AA-stacked graphite (carbon)
functional: N12-SX
theoretical Eg: 0.00 eV
lab value: C (diamond, Fd-3m): band gap 5.5 eV (298 K)

PdK2H3Br [Amm2]
functional: TM
theoretical Eg: 2.29 eV

Mn2Fe3Pd3Ni2 [P4mm], (110) surface, 5.7 Å film
functional: r2SCAN
remark: not the ground state
theoretical Eg: 0.00 eV

CdAg2GeSe3Te [Amm2]
functional: LDA
theoretical Eg: 0.00 eV